Simulation summary

- HRhS2, substitutional phosphorus on the sulfur site (4-fold site) in a sheet, 1-in-16 replacement: r²SCAN (remark: doubtful) electron work function 5.60 eV
- Hf2BiSb5 [Cm]: SCAN DOS near EF (about ±0.4 eV) 0.417 states/eV per atom
- cubic samarium dihydride (1 1 0) surface, film thickness 9.6 Å: PBEsol DOS near EF (about ±0.2 eV) 2.828 states/eV per atom, spin polarization around the Fermi energy 96.15 %, maximum spin magnetic moment on a single atom 5.375 μB
- tetragonal Co3NiSi8 [P4/mmm, #123], substitutional arsenic on the silicon site (next to 2 Co and 2 Ni), 1-in-32 replacement: HSE06 substitution energy E_sub 0.78 eV
- monoclinic AgAs2 [P21/c, #14], substitutional copper on the silver site, 1-in-8 replacement: r²SCAN substitution energy E_sub 0.04 eV
- orthorhombic ordered Ge0.625Si0.375 [Amm2, #38], neutral silicon-on-germanium antisite defect (site 3 of 4), germanium-rich, 48 atoms/cell: HSE06 (remark: doubtful: it includes the strain energy of another functional's geometry) defect formation energy -0.05 eV
- Au4GaSnSb2 [I4/mmm], (100) surface, 8.4 Å film: HISS DOS near EF (about ±0.2 eV) 0.404 states/eV per atom
- monoclinic SrAu8Ag3 [Cm, #8]: r²SCAN DOS near EF (about ±0.4 eV) 0.263 states/eV per atom
- CaZnPtGe2 [I-4m2], (100) surface, 6.2 Å film: r²SCAN surface energy 1.03 J m-2
- tetragonal Mg3IrAu2 (1 1 0) surface [P4/mmm, #123], film thickness 6.6 Å: optB86b-vdW (remark: doubtful: it includes the strain energy of another functional's geometry) surface energy 1.39 J m-2
- cubic TiFeCoGa [F-43m, #216]: HISS computed smallest valence-to-conduction band gap at the same k-point 1.502 eV
- orthorhombic PbCdSn2S4 [Imma, #74]: r²SCAN computed band gap Eg 0.00 eV